DFT results

| Compound | Case | Functional | Remark | Base-10 logarithm of the TaN(100)-to-SiO2 uptake rate ratio at 250 °C | Base-10 logarithm of the TaN(100)-to-SiO2 uptake rate ratio at 350 °C |
|---|---|---|---|---|---|
| bare cubic TaN(100), distorted versus amorphous SiO2 with 4.1 OH per nm² | initial uptake of Hf(NO3)4 with no inhibitor, precursor at 10 Pa | transition-state theory on optB88-vdW//r2SCAN+rVV10 (no better than guessing on published processes) | r2SCAN+rVV10 missed its lab check on sticking probabilities; first steps on ideal surfaces, not a film's selectivity; one patch of a glass that a learned potential made; the slab has a lower form; this approach missed its lab check on selectivity; uptake on TaN(100) may be too high | 2.4 | 3.0 |